The reaction O-H* + MoO2Cl2 → O-MoO2Cl* + HCl at a full inhibitor layer of (dimethylamino)trimethylsilane (bound by SiMe3(NMe2) + H* → SiC3H9* + C2H7N; 0.7 per nm²) on methylated a-SiO₂ representing SiOCH, with surface densities of 2.8 nm⁻² for Si-CH₃ and 1.4 nm⁻² for OH (1.45 nm² cell) was studied in ωB97M-V//r²SCAN+rVV10 (remark: not checked against measurements; one patch of a glass that a learned potential made; the slab may have a lower form), where its transition-state level, with the zero of energy at the separated reactants equals 0.70 eV, its transition-state energy relative to the adsorbed state equals 1.19 eV, its ΔE, separated reactants → adsorbed products equals 0.00 eV and its ΔEr for non-interacting reactants going to non-interacting products equals 0.27 eV.

Within optB88-vdW//r²SCAN+rVV10, the reaction Hf(OiPr)4 → Hf(OiPr)3* + OiPr* (Hf(OiPr)4 = tetraisopropoxohafnium) at a full inhibitor layer of butanethiol (bound by BuSH → C4H9* + S* + ½ H2; 2.7 per nm²), less one molecule per cell, on bare W(110) slab (1.48 nm² cell) (remark: not checked against measurements; a higher saddle may lie on the way; an unconfirmed saddle; the inhibitors move aside, over an unknown barrier) is found to have a transition-state level, with the zero of energy at the separated reactants of -1.40 eV, a transition-state energy relative to the adsorbed state of 0.81 eV and a shift of the transition-state energy by the inhibitor, inhibited less uninhibited surface, each at its best site of 1.66 eV.

The reaction N-H* + HfCp(NMe2)3 → N-Hf(C5H5)(NMe2)2* + HNMe2 (HfCp(NMe2)3 = (cyclopentadienyl)tris(dimethylamido)hafnium) at a full inhibitor layer of benzotriazole (bound by benzotriazole + NH2* → C6H4N3* + NH3; 3.4 per nm²), less one molecule per cell, on amorphous Si₃N₄ with surface densities of 4.3 NH₂ and 4.3 NH per nm² (1.16 nm² cell) was studied in HSE06-D3(BJ)//r²SCAN+rVV10 (remark: not checked against measurements; its edge-sharing tetrahedra may be unusually reactive; one patch of a glass that a learned potential made; the slab has a lower form), where its transition-state level, with the zero of energy at the separated reactants equals 0.59 eV, its transition-state energy relative to the adsorbed state equals 1.60 eV, its shift of the transition-state energy by the inhibitor, inhibited less uninhibited surface, each at its best site equals 1.19 eV, its ΔE, separated reactants → adsorbed products equals 0.48 eV and its ΔEr for non-interacting reactants going to non-interacting products equals 0.19 eV.